Computed values

compound  symmetry  case  functional  remark  surface formation energy [J/m²]
Co2SiB(101) slab  P2_1, no. 4  -  DFT-r2SCAN  -  1.8
Ti2Mn3Al  P63/mmc  (11-20) surface, no spin  DFT-PBEsol  -  2.8
calcium metasilicate (CaSiO3)  I4/mcm, no. 140  (114)-oriented surface  DFT-r2SCAN  -  0.9
Mn4SiB2(101) slab  Cmmm, no. 65  -  DFT-r2SCAN  -  1.9
FeV(211) slab  I4/mcm, no. 140  -  DFT-PBEsol  perhaps lowered by a distortion  2.6
Co4ThLaB4(131) slab  Cmmm, no. 65  non-spin-polarized  DFT-r2SCAN  -  2.0
VNbSe6(10-3) slab  Pm, no. 6  -  r2SCAN+rVV10  perhaps lowered by a distortion  0.2
Cs4AgAu3  Im-3m  (111) surface  DFT-r2SCAN  -  0.2